DFT results

With PBEsol on HSE06 geometries, we obtain for a nitrogen substitutional on oxygen in tetragonal rutile tin dioxide (charge +1, spin 1, about Cs symmetry, nucleus: Sn with 6 O at 2.05 to 2.11 Å, 4.96 Å from the atom with the most spin, mean of 2 alike) (remark: this charge is never the stable one; the isotropic part lacks core polarization) a ¹¹⁹Sn isotropic hyperfine parameter of 13.2 MHz and an A_dip(¹¹⁹Sn) (A∥ = A_iso + 2A_dip) of -0.90 MHz.